Calculated properties

compound	symmetry	system	method	V/N [Å3/atom]
HgAuBi2As2	Pm	-	hybrid DFT (HSE06)	26
GaAgTi	#129	-	hybrid DFT (HSE06)	17
SrTaNO2	P4mm	-	r2SCAN+D3(BJ)-ATM	13
NbMo2HfN4	#25	-	DFT-LDA	10
AuAl	P63/mmc	-	vdW-DF2	21
ordered Sn0.5Ge0.5	#186	uniaxial strain ∥ [0001]: +0.5%	DFT (PBEsol)	29
AgCuFr2S4	#38	-	DFT (r2SCAN)	38
Al2Mg2S2Se3	#164	uniaxial strain ∥ [1-100]: -1.5%	r2SCAN+D3(BJ)	22
Al2SrTe4	#125	under biaxial strain of -2% in the (110) plane	PET-OMAD-S (machine-learned potential)	31
GaRh6Hf	#123	-	DFT (PBEsol)	14
Zn3PbSSe3	#25	-	vdW-DF3-opt2	25
Mg3Au2Ag3	P-62m	-	DFT (r2SCAN)	18